K single atom on pristine 1H-phase MoTe2 monolayer, free-standing
functional: r2SCAN+rVV10
remark: this method missed its lab check
maximum binding energy over all sites, relative to the free atom (positive = bound): 1.51 eV
saddle-point energy for passing through, measured from the free-atom limit: 3.99 eV
lowest-energy-site energy with respect to bulk potassium: -0.59 eV
transition-state energy for passing through the sheet, relative to bulk K: 4.91 eV